formula	symmetry	theory	result
Sc5RuPt4	#123	r2SCAN	average partial charge on scandium by Bader partitioning 1.64 e; average partial charge on ruthenium by Bader partitioning -1.57 e; average partial charge on platinum by Bader partitioning -1.66 e
Mg5Au6Zn	#71	r2SCAN	volume 17.2 Å³ per atom
SrIr3Zn2	#191	r2SCAN	abs(m_spin) on Ir (SOC) 0.00 μB; total spin magnetization with SOC 0.00 μB per formula unit
Ca6Ge5N2	Pmmn	r2SCAN	intraband plasma frequency 2.02 eV; RMS Fermi velocity 5.57 ×10⁵ m/s; bulk resistivity × electron mean free path 67.9 ×10⁻¹⁶ Ω m²; lowest Drude plasma frequency 0.49 eV; ħω_p (max) 3.36 eV; ρ × λ (best axis) 24.5 ×10⁻¹⁶ Ω m²
Be2SiO4	R-3	r2SCAN	average QTAIM atomic volume of Be 1.4 Å^3; average QTAIM atomic volume of Si 2.7 Å^3; average QTAIM atomic volume of O 14.0 Å^3
NiCo2F6	P42/mnm	r2SCAN+U	linear pressure coefficient of E_g -13.9 meV/GPa; calculated dE_g/d ln V 1.64 eV; calculated direct band gap deformation potential ∂E_g,dir/∂ln V 1.53 eV; slope of ln(magnetic moment) vs. ln(volume) 0.06; K 118 GPa
ScAuZnGa	#216	r2SCAN	formation energy per atom -0.50 eV atom⁻¹
Ni2PtTe6	#12	r2SCAN+rVV10	main component V_zz of the EFG tensor at Ni -0.64 ×10²¹ V/m²; η_Q(Ni) 0.92; modulus of the nickel nuclear quadrupole coupling e²Qq/h 2.50 MHz; highest nuclear quadrupole resonance frequency of nickel 1.42 MHz